Within HSE06 on r²SCAN geometries, an O atom (neighbours Zn at 1.85 Å (which has 3 O), Ga at 1.90 Å (4 O), In at 2.12 Å (3 O); 2.68 Å from the defect) at an O vacancy (charge 0; the missing O was bonded to 2 In and 1 Zn; nearest metals In at 2.1 Å, In at 2.2 Å, Zn at 2.5 Å, Zn at 2.8 Å and Zn at 3.6 Å) in low-density a-InGaZnO4 (ρ = 4.75 g/cm³) (remark: such values missed their lab check; a learned potential made the glass) is found to have a ¹⁷O quadrupolar coupling constant C_Q of 5.03 MHz and an electric field gradient asymmetry parameter of 0.78.